{"compound": "Co-Fe compound Co2Fe", "space_group": "C2/c, no. 15", "system": "+2.4% [010] uniaxial strain, lateral dimensions fixed", "method": "EAM (force field)", "lowest zone-center optical phonon frequency (negative if imaginary) [cm^-1]": 119.2}
{"compound": "Ni3Ge", "space_group": "I4/mmm", "method": "PBEsol", "lowest zone-center optical phonon frequency (negative if imaginary) [cm^-1]": 188.1}